Simulation summary

formula, symmetry, system, functional, remark, result
cubic antiperovskite Sr3PN, -, p-type conduction, HSE06 + SOC, -, thermoelectric power (TEP) at 900 K with doping of 1e+18 per cubic centimetre 644 μV/K; thermoelectric power (TEP) at 900 K with doping of 1e+19 per cubic centimetre 448 μV/K; thermoelectric power (TEP) at 900 K with doping of 1e+20 per cubic centimetre 257 μV/K; thermoelectric power (TEP) at 900 K with doping of 1e+21 per cubic centimetre 110 μV/K
K4P2S6·4H2O, P2_1/c, -, DFT (r2SCAN), -, u_rms(S) along a at 298 K 0.151 Å; u_rms(S) along b at 298 K 0.148 Å; root-mean-square displacement of sulfur along the c axis at 298 K 0.148 Å
Rh2Al9, P21/c, -, DFT (r2SCAN), -, maximum phonon wavenumber 448 cm⁻¹; mean phonon frequency 232 cm⁻¹; Debye temperature ΘD based on the mean phonon frequency ⟨ω⟩ 446 K; widest gap in the phonon density of states 18 cm⁻¹; energy of zero-point lattice vibrations 43.2 meV per atom; heat capacity per unit mass at constant volume and 298 K 0.545 kJ/(kg K)
In2S3, C2/m, -, DFT (r2SCAN), has imaginary modes, maximum imaginary frequency in the phonon spectrum (given as negative) -62 cm⁻¹; maximum phonon wavenumber 373 cm⁻¹; highest LO phonon frequency at Γ 373 cm⁻¹
MgTiSiO5, Cc, temperature: 300 K, DFT (r2SCAN), -, wavenumber below which modes carry 50% of the heat in a polycrystal with 100 nm grains 103 cm⁻¹; wavenumber below which modes carry 90% of the heat in a polycrystal with 100 nm grains 339 cm⁻¹
Li4SrP2, R-3m, -, r2SCAN + SOC, -, "Sa (undoped, 900 K) 23 μV/K; Seebeck tensor component Scc at 900 K without doping -652 μV/K"
CoSbS3, Pnma, at 600 K, DFT (r2SCAN), -, wavenumber below which modes carry 50% of the heat in a polycrystal with 100 nm grains 105 cm⁻¹; wavenumber below which modes carry 90% of the heat in a polycrystal with 100 nm grains 195 cm⁻¹
La2O2(CN2), P-3m1, temperature: 300 K, DFT (r2SCAN), -, "median vg (heat carriers, highest-κ direction) 2.3 km/s; median relaxation time τ of the heat carriers in the direction of maximum thermal conductivity 9.4 ps"
Sr2Ca2In2N, I41/amd, -, DFT (r2SCAN), -, plasma frequency 2.3 eV; root-mean-square Fermi velocity 0.45 ×10⁶ m/s; ħω_ln 10 meV; coupling-weighted RMS phonon energy 14 meV; λ⟨ω²⟩ 51 meV²; phonon energy at which the cumulative electron-phonon coupling λ(ω) reaches half its total 9.4 meV
V4Mo2O13, P1, -, r2SCAN+U and HSE06, signs depend on the cell's orientation, piezoelectric constant e21 -0.04 C/m²; piezoelectric constant e22 -0.17 C/m²; piezoelectric constant e23 0.04 C/m²; piezoelectric constant e24 0.04 C/m²; piezoelectric constant e25 0.00 C/m²; piezoelectric constant e26 -0.14 C/m²
In3SbS6, P21/m, -, r2SCAN and r2SCAN+rVV10, has imaginary modes, electronic dielectric constant 8.41; index of refraction 2.90; birefringence Δn 0.474; R (below Eg) 0.237; electronic polarisability 39.0 Å³ per formula unit; highest infrared-active longitudinal optical mode frequency 360 cm⁻¹
HgZn3Te4, Pmn21, -, r2SCAN and r2SCAN+rVV10, signs depend on the cell's orientation, electronic contribution to the electro-optic coefficient r33 -5.49 pm/V; electronic contribution to the electro-optic coefficient r13 2.30 pm/V; electronic contribution to the electro-optic coefficient r23 2.19 pm/V; electronic contribution to the electro-optic coefficient r51 2.27 pm/V; electronic contribution to the electro-optic coefficient r42 2.13 pm/V
LiHoP4O12, C2/c, -, DFT (r2SCAN), -, highest infrared-active longitudinal optical mode frequency 1339 cm⁻¹
MnTiVSe4, Cm, -, r2SCAN+U and PBEsol+U, -, highest longitudinal piezoelectric constant e 0.61 C/m²; effective d33 along the optimum direction 7.6 pC/N; max. piezo charge constant d (shear mode) 15.7 pC/N; absolute hydrostatic piezoelectric constant dh 3.8 pC/N; maximum longitudinal piezoelectric voltage coefficient g33* 41.3 mV m/N; square of the maximum thickness-mode electromechanical coupling factor 2.2 %
InOCl, Pmmn, temperature: 600 K, r2SCAN+rVV10, -, frequency at 50% cumulative lattice thermal conductivity 47 cm⁻¹; frequency at 90% cumulative lattice thermal conductivity 331 cm⁻¹
BaSrTa2O7, Immm, temperature: 300 K, DFT (r2SCAN), -, "median vg (heat carriers, highest-κ direction) 2.2 km/s; median relaxation time τ of the heat carriers in the direction of maximum thermal conductivity 3.6 ps"
rock salt CsF, Fm-3m, p-type conduction, r2SCAN + SOC, -, thermoelectric power (TEP) at 900 K with doping of 1e+18 per cubic centimetre 913 μV/K; thermoelectric power (TEP) at 900 K with doping of 1e+19 per cubic centimetre 715 μV/K; thermoelectric power (TEP) at 900 K with doping of 1e+20 per cubic centimetre 517 μV/K; thermoelectric power (TEP) at 900 K with doping of 1e+21 per cubic centimetre 321 μV/K
hexagonal InGaO3, P63/mmc, at 600 K, DFT (r2SCAN), -, lattice thermal conductivity κL 10 W m-1 K-1; kL (no isotope scattering) 10 W m-1 K-1; lattice thermal conductivity at a crystallite size of 100 nm 6.6 W m-1 K-1; lattice heat diffusivity 3.1 mm²/s; isochoric volumetric heat capacity 3.35 MJ/(m³ K); anharmonic phonon line width in % of frequency (heat-capacity-weighted average) 3.5
eta-W3Ni3C, -, -, DFT (r2SCAN), -, per-axis rms displacement of W atoms from equilibrium at 298 K 0.058 Å; per-axis rms displacement of Ni atoms from equilibrium at 298 K 0.059 Å; per-axis rms displacement of C atoms from equilibrium at 298 K 0.067 Å
YSc(AsO4)2, I-4m2, at 600 K, DFT (r2SCAN), -, frequency at 50% cumulative lattice thermal conductivity 79 cm⁻¹; frequency at 90% cumulative lattice thermal conductivity 232 cm⁻¹
Cu2ZnSnSe3S, Cm, at 300 K, DFT (r2SCAN), -, lattice thermal conductivity κL 6.8 W m-1 K-1; kL (no isotope scattering) 6.9 W m-1 K-1; lattice thermal conductivity at a crystallite size of 100 nm 2.7 W m-1 K-1; lattice heat diffusivity 3.9 mm²/s; isochoric volumetric heat capacity 1.76 MJ/(m³ K); anharmonic phonon line width in % of frequency (heat-capacity-weighted average) 2.7
BiMg2ScO6, R3, -, DFT (r2SCAN), -, wavenumber of the most intense Raman band 645 cm⁻¹; integrated intensity of the strongest Raman line as a percentage of the total 49; scattering efficiency of the strongest Raman line 1000 ×10⁻⁹ per cm per sr; summed Raman efficiency ΣS_i (all peaks) 2100 ×10⁻⁹ per cm per sr; average electronic dielectric constant 4.37
Cu2GaAlTe4, I-4, -, HSE06 + SOC, -, "σ/τ (undoped, 900 K) 0.0011 ×10¹⁸ per Ω m s"
La4Ni3O10, I4/mmm, "XPS Ni 2p signal, reference: NiAl, in space group 221", DFT (r2SCAN), -, Fermi-level-referenced binding energy (BE) 852.80 eV; XPS chemical shift 0.00 eV; initial-state shift 0.89 eV; final-state contribution to the CLS -0.89 eV